Simulation summary

Task: estimate the B2GP-PLYP-D3(BJ)//ωB97X-D3(BJ) result for the gas-phase dissociative ionization e⁻ + MoCpF → MoF + Cp⁺ + 2 e⁻ (remark: not checked against measurements).
Answer: thermodynamic threshold energy at 0 K 12.46 eV

Q: What does B2GP-PLYP-D3(BJ)//ωB97X-D3(BJ) give for Ru atom loss on electron ionization of gas-phase Ru(OAc) (giving rearranged OAc⁺ + 2e⁻) (remark: not checked against measurements; an atom's spin-orbit lowering may be too small)?
A: The thermodynamic threshold energy at 0 K is 11.24 eV.

Q: What does B2GP-PLYP-D3(BJ)//ωB97X-D3(BJ) give for dissociative electron ionisation of an isolated SiClI₃ molecule giving neutral SiI₃, Cl⁺ and 2 outgoing electrons (remark: not checked against measurements)?
A: The thermodynamic threshold energy at 0 K is 17.09 eV.

Q: What does B2GP-PLYP-D3(BJ)//ωB97X-D3(BJ) give for the gas-phase dissociative electron attachment e⁻ + Mo(NtBu)2H → Mo(NtBu)2 + H⁻ (remark: not checked against measurements; a ground state's spin is unsure)?
A: The thermodynamic threshold energy at 0 K is 2.68 eV.

Task: estimate the r2SCAN-D4//ωB97X-D3(BJ) result for the gas-phase ion-pair formation e⁻ + Si(vinyl)Cl → Si(vinyl)⁺ + Cl⁻ + e⁻ (remark: not checked against measurements).
Answer: thermodynamic threshold energy at 0 K 7.82 eV

Q: What does ωB97M-V//ωB97X-D3(BJ) give for gas-phase negative ion formation via e⁻ + AsH(CF₃) → As(CF₃) + H⁻ (remark: not checked against measurements)?
A: The thermodynamic threshold energy at 0 K is 2.18 eV.

Task: estimate the B2GP-PLYP-D3(BJ)//ωB97X-D3(BJ) result for the gas-phase ion-pair formation e⁻ + Si(iBu)Cl2 → SiCl2⁻ + iBu⁺ (rearranged) + e⁻ (remark: not checked against measurements).
Answer: thermodynamic threshold energy at 0 K 7.27 eV

Task: estimate the PBE0-D3(BJ)//ωB97X-D3(BJ) result for the gas-phase dissociative electron attachment e⁻ + W(CO)4(SMe2) → W(CO)3(SMe2)⁻ + CO (remark: not checked against measurements).
Answer: thermodynamic threshold energy at 0 K 0.76 eV